twin boundary on (0001) in WC-type MoP
functional: PBEsol
remark: not checked against measurements; sensitive to the k-points
γGB: 0.164 J/m²

asymmetric 80° GB in hcp Ru with (8̄ 5 3 1) of one grain parallel to (1 3 4̄ 1̄1) of the other
functional: PBEsol
remark: not checked against measurements
γGB: 1.86 J/m²

asymmetric 50.1° grain boundary (2 -3 0)/(-2 8 -7) (Σ39) in fcc Ir
functional: RPBE
remark: not checked against measurements
γGB: 1.72 J/m²

the Σ65 (810)[001] symmetric tilt grain boundary in diamond-cubic Si
functional: HSE06
remark: not checked against measurements
γGB: 0.713 J/m²

Σ33 (714)[112̄] symmetric tilt grain boundary in CsCl-type RhAl
functional: RPBE
remark: not checked against measurements
γGB: 1.414 J/m²

Σ17 (334)[11̄0] symmetric tilt boundary of a rock-salt MgO bicrystal
functional: HSE06
remark: not checked against measurements
γGB: 2.263 J/m²

fcc Au Σ5 (310)[001] symmetric tilt grain boundary
functional: PBEsol
remark: the same calculation in r2SCAN missed its lab check
γGB: 0.541 J/m²

asymmetric Σ3 [11̄0] tilt boundary with (441) and (225) boundary planes in NiAl with the CsCl structure
functional: PBEsol
remark: not checked against measurements; a lower structure may exist
γGB: 0.754 J/m²

bcc Nb Σ3[11̄0](772̄)/(1 1 10) ATGB
functional: r2SCAN
remark: this method missed its lab check
γGB: 0.896 J/m²
interfacial excess volume per unit area: 0.11 Å

[11̄0] symmetric tilt Σ33(441) GB in body-centred cubic Ta
functional: PBEsol
remark: the same calculation in r2SCAN missed its lab check; may depend on the cell's size
γGB: 1.331 J/m²

Σ59 (7-13)[11-2] symmetric tilt grain boundary in rock-salt TiN
functional: r2SCAN
remark: not checked against measurements
γGB: 2.376 J/m²
interfacial excess volume per unit area: 0.65 Å

Σ5 (310)[001] symmetric tilt grain boundary in CsCl-type RuAl
functional: PBEsol
remark: not checked against measurements
γGB: 1.480 J/m²